Calculated properties

According to r2SCAN, NbMo₃Ga₂C₂ (P3m1) has a 4d orbital population per Nb atom (occupied states) of 4.1, an occupied Nb 4d band centre relative to EF of -3.51 eV, a 4d orbital population per Mo atom (occupied states) of 5.1, an occupied Mo 4d band centre relative to EF of -3.53 eV, a 4s orbital population per Ga atom (occupied states) of 1.1 and an occupied Ga 4s band centre relative to EF of -6.83 eV.